CoNiO2 (space group R-3m), -1.2% biaxial strain in the (11-20) plane | DFT (PBE) | out-of-plane strain ε_⊥ for the (11-20) orientation: 1.628 %